formula  case  method  remark  eigenvalue of A(²⁹Si) closest to zero [MHz]  middle principal silicon-29 HFC value by magnitude [MHz]  silicon-29 hyperfine interaction along the principal axis of strongest coupling [MHz]
elemental silicon-I  Se_{Si}-Sn_{Si}, charge +1, spin 1/2, about C3v symmetry, nucleus: Si with 4 Si at 2.35 to 2.36 Å, 3.87 Å from the atom with the most spin, mean of 3 alike  DFT-HSE06  probably depends on the cell's size; the isotropic part lacks core polarization  -7.09  -7.32  -8.97
β-carborundum  Si_{C} center, 3C polytype, charge +1, spin 1/2, about Cs symmetry, nucleus: Si with 3 C at 1.85 Å and 1 Si at 2.24 Å, 2.24 Å from the atom with the most spin  DFT-HSE06  the isotropic part lacks core polarization  22.4  22.7  -51.0
β-trisilicon tetranitride  Rh_{i} center, charge 0, spin 1/2, about C1 symmetry, nucleus: Si with 4 N at 1.73 to 1.75 Å, 2.72 Å from the atom with the most spin  DFT-HSE06  the isotropic part lacks core polarization  1.19  2.44  2.70